[PBE0] MnZn₄S₅ in P3m1, #156: magnetic moment per atom = 0.50 μB/atom
[PET-OMat-S (machine-learned potential)] CdAl2Se4 in Fd-3m, on the lattice of CdCr2Se4: polycrystalline shear modulus in the Voigt-Reuss-Hill approximation = 27.04 GPa, VRH Young's modulus = 71.95 GPa, elastic stiffness c11 = 87.52 GPa, elastic stiffness c12 = 62.36 GPa, elastic stiffness c44 = 44.85 GPa, Poisson's ratio from the Hill-averaged bulk and shear moduli = 0.331
[PBE+D3(BJ)] stannite-type Cu₂ZnGeTe₄, +0.8% (001) biaxial strain: cell volume per atom = 27.6 Å³ per atom
[PBEsol] Pd₃In₂PCl in R3m, #160, 7.5 GPa: lattice constant a = 5.556 Å, c lattice constant = 13.57 Å, density = 8.450 g cm⁻³, average nearest-neighbor distance = 2.418 Å, shortest Pd–neighbor distance in the first coordination shell = 2.258 Å, maximum distance from Pd to its first-shell neighbors = 2.798 Å
[MACE-MPA-0 (machine-learned potential)] SrFe₂SnO₆ in P4/mmm, #123: bulk modulus B = 164 GPa
[HSE06] ordered W₀.₇₅Mo₀.₂₅O₃ in Pmm2, #25, -1.6% (001) biaxial strain: computed energy band gap = 1.49 eV
[PBE] LuLaTa₂O₈ in P2, #3 (remark: doubtful): orientationally averaged effective hole mass (harmonic average) = 2.446 mₑ
[MACE-MPA-0 (machine-learned potential)] LaAu3Al7 in R-3c: elastic stiffness c44 = 60.76 GPa, Poisson's ratio from the Hill-averaged bulk and shear moduli = 0.290, vL (polycrystal) = 4.938 km s⁻¹, aggregate shear-wave velocity VS = 2.686 km s⁻¹, Debye temperature from elastic wave velocities = 335.6 K